Calculated properties

1. phosphorene on antimonene: r2SCAN+rVV10 interlayer adhesion energy 16.82 meV Å⁻², interlayer separation 3.504 angstrom, interface dipole potential step 0.14 eV
2. 1L-ZrSe<sub>3</sub>/1L-InSe: r2SCAN+rVV10 interlayer adhesion energy 13.93 meV Å⁻², interlayer separation 3.513 angstrom, interface dipole potential step -0.013 eV
3. 1L-SnSe<sub>2</sub>/1L-Mo<sub>0.5</sub>W<sub>0.5</sub>Te<sub>2</sub>: r2SCAN+rVV10 (remark: unreliable, as it has next to no gap) interlayer adhesion energy 15.36 meV Å⁻², interlayer separation 3.656 angstrom, interface dipole potential step 0.354 eV
4. 1L-ZrNI/1L-MoSi<sub>2</sub>N<sub>4</sub>: r2SCAN+rVV10 interlayer adhesion energy 17.64 meV Å⁻², interlayer separation 3.484 angstrom, interface dipole potential step 0.077 eV
5. 1L-BiClTe/1L-In2Se3-oct: r2SCAN+rVV10 interlayer adhesion energy 12.42 meV Å⁻², interlayer separation 3.545 angstrom, interface dipole potential step -0.174 eV
6. 1L-Mo<sub>0.5</sub>W<sub>0.5</sub>S<sub>2</sub>/1L-WSe<sub>2</sub>: r2SCAN+rVV10 interlayer adhesion energy 17.71 meV Å⁻², interlayer separation 3.496 angstrom, interface dipole potential step 0.039 eV
7. 1L-WSe<sub>2</sub>/1L-MoSSe: r2SCAN+rVV10 interlayer adhesion energy 17.58 meV Å⁻², interlayer separation 3.541 angstrom, interface dipole potential step -0.019 eV
8. 1L-BiOBr/1L-SnSe<sub>2</sub>: r2SCAN+rVV10 interlayer adhesion energy 11.38 meV Å⁻², interlayer separation 3.522 angstrom, interface dipole potential step -0.044 eV
9. 1L-antimonene/1L-In2Se3-tet: r2SCAN+rVV10 interlayer adhesion energy 11.60 meV Å⁻², interlayer separation 3.671 angstrom, interface dipole potential step -0.041 eV
10. ZrSSe on MoSeS: r2SCAN+rVV10 interlayer adhesion energy 15.58 meV Å⁻², interlayer separation 3.394 angstrom, interface dipole potential step 0.006 eV
11. 1L-PtTe<sub>2</sub>/1L-WSSe: r2SCAN+rVV10 interlayer adhesion energy 15.69 meV Å⁻², interlayer separation 3.691 angstrom, interface dipole potential step 0.036 eV
12. HfS2 on MoS2: r2SCAN+rVV10 interlayer adhesion energy 15.71 meV Å⁻², interlayer separation 3.366 angstrom, interface dipole potential step 0.009 eV
13. 1L-SnSe<sub>2</sub>/1L-ZrNI: r2SCAN+rVV10 interlayer adhesion energy 13.51 meV Å⁻², interlayer separation 3.689 angstrom, interface dipole potential step 0.053 eV
14. 1L-ZrNBr/1L-BiI<sub>3</sub>: r2SCAN+rVV10 interlayer adhesion energy 10.49 meV Å⁻², interlayer separation 3.662 angstrom, interface dipole potential step -0.02 eV
15. CdPSe3 on WTe2: r2SCAN+rVV10 interlayer adhesion energy 14.89 meV Å⁻², interlayer separation 3.75 angstrom, interface dipole potential step 0.005 eV
16. 1L-Mo<sub>0.75</sub>W<sub>0.25</sub>S<sub>2</sub>/1L-MoS<sub>2</sub>: r2SCAN+rVV10 interlayer adhesion energy 17.75 meV Å⁻², interlayer separation 3.404 angstrom, interface dipole potential step 0.003 eV
17. 1L-MoTeS/1L-SnSe<sub>2</sub>: r2SCAN+rVV10 interlayer adhesion energy 15.30 meV Å⁻², interlayer separation 3.343 angstrom, interface dipole potential step 0.057 eV
18. 1L-PtTeS/1L-arsenene: r2SCAN+rVV10 interlayer adhesion energy 14.90 meV Å⁻², interlayer separation 3.317 angstrom, interface dipole potential step 0.417 eV